Q: What does PET-OMAD-S (machine-learned potential) give for La2YCd [P4/mmm]?
A: The volume per atom is 29.2 Å3/atom.

Q: What does PET-OMAD-S (machine-learned potential) give for rhombohedral InGa4P2As3 [R3m, rhombohedral] (at 4 GPa)?
A: The volume per atom is 21.5 Å3/atom.

Q: What does r2SCAN give for rhombohedral GaAl3BP5 [R3m, rhombohedral] (-2% (0001) biaxial strain)?
A: The volume per atom is 18.2 Å3/atom.

Q: What does MACE-MPA-0 (machine-learned potential) give for BaPdAgIn [R3m]?
A: The volume per atom is 28.3 Å3/atom.